Computed values

## TaNbVC2N [Pm]
DFT (PBEsol) results
mean distance from N to its 5 nearest neighbours: 2.095 Å
mean distance from C to its 5 nearest neighbours: 2.115 Å